Simulation summary

Compound & Symmetry & Functional & Result \\
\hline
Zr$_{6}$CoP$_{2}$ & P$\bar{6}$2m & r2SCAN & Zr-4d N(E$_{F}$) per eV per Zr atom 1.02; Co-3d N(E$_{F}$) per eV per Co atom 0.78; P-3p N(E$_{F}$) per eV per P atom 0.090 \\
HfRhGe & P$\bar{6}$2m & r2SCAN & Hf-5d N(E$_{F}$) per eV per Hf atom 0.71; Rh-4d N(E$_{F}$) per eV per Rh atom 0.68; Ge-4s N(E$_{F}$) per eV per Ge atom 0.026; Ge-4p N(E$_{F}$) per eV per Ge atom 0.20 \\
AgTa$_{2}$Te$_{4}$ & Pm & r2SCAN+rVV10 & Ag-4d N(E$_{F}$) per eV per Ag atom 0.066; Ta-5d N(E$_{F}$) per eV per Ta atom 0.79; Te-5s N(E$_{F}$) per eV per Te atom 0.009; Te-5p N(E$_{F}$) per eV per Te atom 0.23 \\
MgPd$_{2}$Zn$_{2}$ & P4/mbm & r2SCAN & Pd-4d N(E$_{F}$) per eV per Pd atom 0.13; Zn-3d N(E$_{F}$) per eV per Zn atom 0.007 \\
Y4Co2Zn3 & P2/m & r2SCAN & Y-4d N(E$_{F}$) per eV per Y atom 0.73; Co-3d N(E$_{F}$) per eV per Co atom 0.47; Zn-3d N(E$_{F}$) per eV per Zn atom 0.008 \\
MgNi & P6$_{3}$/mmc & r2SCAN & Ni-3d N(E$_{F}$) per eV per Ni atom 0.76 \\
Ta4AuC2S & P-6m2 & r2SCAN & Ta-5d N(E$_{F}$) per eV per Ta atom 0.42; Au-5d N(E$_{F}$) per eV per Au atom 0.11; C-2p N(E$_{F}$) per eV per C atom 0.060; S-3p N(E$_{F}$) per eV per S atom 0.093 \\
V$_{3}$Mo$_{2}$Al & P4/mmm & r2SCAN & V-3d N(E$_{F}$) per eV per V atom 0.86; Mo-4d N(E$_{F}$) per eV per Mo atom 0.28; Al-3p N(E$_{F}$) per eV per Al atom 0.13 \\
Pd$_{3}$AuSn$_{2}$ & P$\bar{3}$m1 & r2SCAN & Pd-4d N(E$_{F}$) per eV per Pd atom 0.26; Au-5d N(E$_{F}$) per eV per Au atom 0.093; Sn-5s N(E$_{F}$) per eV per Sn atom 0.21; Sn-5p N(E$_{F}$) per eV per Sn atom 0.34 \\
FeTaTe4 & C2/m & r2SCAN+rVV10 & Fe-3d N(E$_{F}$) per eV per Fe atom 0.27; Ta-5d N(E$_{F}$) per eV per Ta atom 0.36; Te-5s N(E$_{F}$) per eV per Te atom 0.007; Te-5p N(E$_{F}$) per eV per Te atom 0.18 \\
Si7C & P-43m & r2SCAN & Si-3p N(E$_{F}$) per eV per Si atom 0.020; C-2p N(E$_{F}$) per eV per C atom 0.016 \\
Co$_{2}$WAl & P4/mmm & r2SCAN & Co-3d N(E$_{F}$) per eV per Co atom 0.28; W-5d N(E$_{F}$) per eV per W atom 0.44; Al-3p N(E$_{F}$) per eV per Al atom 0.072 \\